Calculated properties

Task: estimate the DFT (PBEsol) result for Pb2AlBiO6 in I4/m, #87.
Answer: mean electron mass 1.44 electron masses

Task: estimate the DFT (PBEsol) result for fergusonite LuNbO4 in C2/c, #15 (+2% uniaxial strain along [010], other dimensions held) (remark: doubtful).
Answer: mean electron mass 1.57 electron masses

Q: What does r²SCAN+D3(BJ) give for CTe2 in Pbcn, #60 (+2.4% biaxial strain in the (001) plane) (remark: doubtful)?
A: The mean electron mass is 0.85 electron masses.

Q: What does r²SCAN-L give for Cd2InTaO6 in R3?
A: The mean electron mass is 0.31 electron masses.